Computed values

Task: estimate the DFT-r2SCAN result for In3Ga2Sb5 (C2).
Answer: mass density 5.579 g/cm³, average nearest-neighbor distance ⟨d_NN⟩ 2.714 Å, cell length a 14.24 Å, unit-cell parameter b 6.389 Å, lattice parameter c 10.07 Å and conventional-cell β 134.8 degrees

Q: What does DFT-r2SCAN give for B3 Hf2 Nb2 (No. 12) ((001) biaxial strain, ε_∥ = +2%, ε_⊥ = 0)?
A: The theoretical band gap is 0.00 eV.

Task: estimate the PET-OMAD-S (machine-learned potential) result for rock-salt ScN (No. 225) (+1.5% biaxial strain parallel to (110)).
Answer: strain-induced change in total energy 7.029 meV/atom and mean in-plane normal stress in the tension-positive convention 6.748 GPa

Q: What does N12 give for Cu2 Ge1 S4 Sr1 (No. 154) (uniaxial ε_[11-20] = +4.5%, ε_⊥ = 0)?
A: The theoretical minimum direct band gap is 1.290 eV.

Task: estimate the DFT-r2SCAN result for Ag5 Ti2 (No. 139) (ε_[100] = -0.75%, uniaxial).
Answer: N(E) within ~0.2 eV of E_F 0.430 states/eV per atom, strain-induced change in total energy 0.307 meV/atom and uniaxial stress (+ tensile, − compressive) -0.665 GPa

Task: estimate the DFT-PBEsol result for layered perovskite Sr2Nb2O7 (No. 36) ((001) biaxial strain, ε_∥ = -4.5%, ε_⊥ = 0).
Answer: strain-induced change in total energy 51.37 meV/atom and mean in-plane normal stress in the tension-positive convention -14.19 GPa

Q: What does DFT-r2SCAN give for S2 Se1 Sn7 Te4 (No. 160) (using the Ge7S2SeTe4 cell parameters)?
A: The theoretical band gap is 0.00 eV.

Q: What does DFT-r2SCAN give for BiAsSe3 (P21/m)?
A: The cell length a is 6.563 Å, the unit-cell parameter b is 3.952 Å, the lattice parameter c is 10.80 Å, the mass density is 6.220 g/cm³, the average nearest-neighbor distance ⟨d_NN⟩ is 2.641 Å and the conventional-cell β is 97.11 degrees.

Task: estimate the DFT-PBEsol result for Ag2 Co1 Ge1 Se4 (No. 31) (parallel spins).
Answer: N(E) within ~0.4 eV of E_F 0.501 states/eV per atom, spin polarization near the Fermi level -43.50 % and largest local spin magnetic moment μ_spin 1.864 Bohr magnetons

Task: estimate the DFT-PBEsol result for Al1 Cu1 F6 (No. 148).
Answer: net magnetization 0.25 μB per atom

Q: What does HSE06+BSE give for C10H8N2 (No. 14) (ε_[001] = +3%, uniaxial)?
A: The binding energy of the first direct exciton is 1.394 eV, the energy of the lowest optically active exciton is 2.827 eV and the index of refraction n at a wavelength of 589 nm accounting for electron-hole attraction is 1.918.

Q: What does DFT-PBEsol give for Dy1 Po1 (No. 166)?
A: The ΔE_f is -1.23 eV/atom.

Task: estimate the DFT-PBEsol result for Fe3 V1 Zr2 (No. 166) (magnetic ordering: UUD).
Answer: net magnetization 0.00 μB per atom

Task: estimate the DFT-PBEsol result for Fe1 K1 Se2 (No. 15) (-0.75% biaxial strain parallel to (001)) (remark: doubtful: the gap is so narrow that the bands may be inverted).
Answer: harmonic mean of the directional hole effective masses 0.936 m_e

Q: What does PBEsol+DMFT give for Fe7Pd2 (P-3m1)?
A: The theoretical band gap is 0.00 eV.

Q: What does DFT-r2SCAN give for a free-standing 2D crystal of Se8 Sn3 Ti1?
A: The electron affinity is 5.89 eV.

Task: estimate the mBJ result for C2 Hg1 N2 (No. 122) (pressurized to 2 GPa).
Answer: harmonic mean of the directional hole effective masses 2.304 m_e

Task: estimate the DFT-r2SCAN result for Bi2 O6 Te1 (No. 64) (ε_[010] = +2%, uniaxial).
Answer: strain-induced change in total energy 1.552 meV/atom and uniaxial stress (+ tensile, − compressive) 2.240 GPa

Task: estimate the PBEsol+D3(BJ) result for CdGe2O5 (P-1).
Answer: theoretical minimum direct band gap 1.846 eV

Q: What does DFT-r2SCAN give for Ca4Au3Sb (I4/mmm)?
A: The N(E) within ~0.2 eV of E_F is 0.429 states/eV per atom, the Voigt–Reuss–Hill shear modulus is 26.08 GPa, the polycrystalline Young's modulus (Hill) is 67.06 GPa, the elastic stiffness constant C11 is 84.46 GPa, the elastic stiffness constant C12 is 38.66 GPa and the elastic stiffness constant C13 is 33.84 GPa.

Task: estimate the optPBE-vdW result for Ag6 Al5 Ti1 (No. 65).
Answer: V/N 17.1 Å3/atom

Q: What does OFR2 give for Au2 F5 Pd1 (No. 12) (ε_[100] = +2%, uniaxial) (remark: doubtful)?
A: The N(E) within ~0.2 eV of E_F is 0.347 states/eV per atom.

Q: What does DFT-HSE06 give for Al4 As1 In2 N5 (No. 156) (using the Ga2Al4N5As cell parameters)?
A: The theoretical band gap is 0.00 eV.

Q: What does DFT-r2SCAN give for Cd3Zn5Te8 (R3m)?
A: The theoretical minimum direct band gap is 1.256 eV.

Q: What does GAM give for Br3 K1 Yb1 (No. 221) (+0.75% biaxial strain parallel to (111)) (remark: 4f levels left out)?
A: The strain-induced change in total energy is 0.218 meV/atom and the mean in-plane normal stress in the tension-positive convention is 0.210 GPa.

Q: What does PET-OMat-S (machine-learned potential) give for Ta7W (C2/m)?
A: The V/N is 18.0 Å3/atom.

Q: What does r²SCAN+rVV10 give for C12H36Cl12O6S6Tc3 (No. 2) (pressurized to 3 GPa)?
A: The V/N is 11.3 Å3/atom.

Q: What does DFT-HSE06 give for Mg2ZnHgSe4 (Cm) (+2% uniaxial strain along [100])?
A: The cell length a is 14.25 Å, the unit-cell parameter b is 4.195 Å, the lattice parameter c is 7.204 Å, the mass density is 4.951 g/cm³, the average nearest-neighbor distance ⟨d_NN⟩ is 2.543 Å and the shortest bond length from Se to its first coordination sphere is 2.490 Å.

Q: What does DFT-r2SCAN give for Ag2 Al1 Cu2 Ga2 In1 Se4 Te4 (No. 5) (+1% biaxial strain parallel to (100))?
A: The maximum distance from Ag to its first-shell neighbors is 2.769 Å and the strain along the (100) plane normal is -0.783 %.

Q: What does G0W0+BSE give for Ag1 C6 F5 (No. 63) (applied [001]–[100] shear of +2.25%) (remark: doubtful: the k-points may have missed a band edge, or a crossing of bands)?
A: The binding energy of the first direct exciton is 1.361 eV.

Task: estimate the DFT (LDA) result for As1 O2 (No. 53).
Answer: N(E) within ~0.4 eV of E_F 0.029 states/eV per atom

Q: What does HISS give for Mn6Te5S (R3) (+1.6% uniaxial strain along [11-20], other dimensions held)?
A: The theoretical minimum direct band gap is 2.032 eV and the largest local spin magnetic moment μ_spin is 4.638 Bohr magnetons.